Simulation summary

a photodiode's simulation (drift-diffusion from r2SCAN and HSE06, with an input set by hand) gives Bi2GeO5 (Cmc21) (wavelength: 193, thickness: 2000, diameter: 50, bias: 3, gap: HSE06, bands: semilocal, hole mobility: 15) (remark: with an input set by hand) a photodiode 3 dB bandwidth of 1.20 GHz, a quantum efficiency at a wavelength of 193 nm of 100 %, a bandwidth-efficiency product of 1.20 GHz and a saturation current density J_sat of 211.9 A/cm².
r²SCAN predicts that Sc7Si2Te2 (Imm2) has a net magnetization of 0.00 Bohr magnetons per atom.
r2SCAN+rVV10 gives Mg4Te3S (P-4m2) a volume per atom of 30.2 Å³ per atom.
r²SCAN predicts that Al5Mo (R-3c) has a ΔE_f of -0.26 eV atom⁻¹.
r²SCAN predicts that the (112) surface of ZnBeTe2 (P-4m2) has a surface energy σ of 0.35 J/m².
r2SCANh, of the electrons alone, at long wavelengths gives Rb2Ge2S5 (C2/c) a birefringence of 0.029 and a refractive index of 1.874.
r2SCAN+U predicts that FeSbO4 (I4_1md) has a bulk modulus B of 206 GPa.
r²SCAN predicts that the (110) surface plane of WHf (Pm-3m) has an electron work function of 4.33 eV.
AMSET without the carriers' screening of phonons (r2SCAN's bands fitted to HSE06's, with spin-orbit coupling) predicts that defect chalcopyrite CdIn2Te4 (I-4) has an electron mobility at 900 K (AMSET) of 53 cm²/Vs, an AMSET power factor at 900 K and optimal electron doping of 18.5 μW/(cm K²), a Seebeck coefficient calculated with AMSET at 900 K and an electron concentration of 10¹⁹ cm⁻³ of -314 uV/K, a ZT at optimal n-type doping (T = 900 K, assumed κ_L) of 0.66, an AMSET electron mobility along the second-best axis at 900 K of 62 cm²/Vs and a polar optical phonon scattering rate of electrons in the pure crystal at 900 K of 110.1 per ps.
PBE0 gives BaBPO5 (P3221) a calculated bandgap energy of 8.28 eV.
r²SCAN predicts that GaCuSr2 (R3m) (remark: the magnetic order is undecided) has a maximum magnetic moment on an individual atom of 0.02 μ_B, a saturation magnetic polarisation J_s of 0.02 T and a magnitude of the spin polarisation of the Fermi-level density of states of 38 %.
HSE gives In2SiO5 (Pnnm) (remark: without LO-TO splitting) a highest-frequency Γ mode without LO–TO splitting of 1003 1/cm.
Boltzmann equation in r2SCAN+rVV10 gives LaSc3Te6 (P21/m) a relative coherence contribution to the lattice thermal conductivity at 300 K (dispersion-corrected r2SCAN) of 10.17 %, a ratio of maximum to minimum directional lattice thermal conductivity at 300 K from the Boltzmann transport equation with the r2SCAN functional of 2.25, a lowest directional κ_L at 300 K (r2SCAN, phonon BTE) of 1.20 W/(m·K), an average frequency-normalised phonon broadening at 300 K from r2SCAN including dispersion interactions of 1.8 % and an average κ_L at 300 K (BTE, r2SCAN) of 1.87 W/(m·K).
r²SCAN predicts that defect chalcopyrite Ga2HgSe4 has a volume per atom of 26.1 Å³ per atom.
HSE predicts that defect chalcopyrite ZnGa2Te4 (I-4) has a valence band complexity factor N_v*K* from HSE06 of 1.1, a HSE06 hole effective mass along the lightest direction of 0.52 m₀, a largest principal hole effective mass (HSE06) of 0.53 m₀, a smallest HSE06-calculated vertical energy distance from the hole band to the next band near the VB edge of 0.03 eV, an assured p-type complexity factor at the HSE06 level of 1.1 and an assured DOS mass m_d* for holes from HSE06 of 0.57 m₀.
r²SCAN gives the (111) surface plane of HgCu2SiTe3S (Cm) a surface energy σ of 0.33 J/m².